Simulation summary

* amorphous Ga-Zn mixed oxide with a molar Ga-to-Zn ratio of 1:1, O atom (bonded to 3 Ga; 3.62 Å from the defect) at interstitial H (charge +1; as a hydroxyl; nearest metals Ga at 2.4 Å, Zn at 2.4 Å, Ga at 3.0 Å, Zn at 3.1 Å and Zn at 3.5 Å): r2SCAN (remark: such values missed their lab check; a learned potential made the glass) ¹⁷O quadrupole coupling constant (C_Q) 4.18 MHz, η (EFG) 0.17
* amorphous In-Zn mixed oxide with a molar In-to-Zn ratio of 1:3, O atom (bonded to 1 In and 3 Zn at 1.95 to 2.09 Å), sample 7, generated by quenching, no defect introduced: LAK on r²SCAN geometries (remark: such values missed their lab check; a learned potential made the glass) ¹⁷O quadrupole coupling constant (C_Q) 2.04 MHz